formula	system	functional	remark	quadrupole coupling C_Q of ¹¹⁵In [MHz]
melt-quenched amorphous InGaZnO₄ (quench rate 270 K/ps)	In atom (bonded to 5 O; to 6 O without the defect; 2.54 Å from the defect) at an O vacancy holding one H (charge -1; as H on metal; the missing O was bonded to 2 In and 1 Ga; nearest metals Zn at 1.7 Å, In at 2.0 Å, In at 2.5 Å, Zn at 3.0 Å and Ga at 3.5 Å)	HSE06 on r2SCAN geometries	such values missed their lab check, which had only other elements; a learned potential made the glass; it may ionize in a larger cell; metals trap two of the electrons, and in HSE06 such forms are almost never as stable as charge +1	222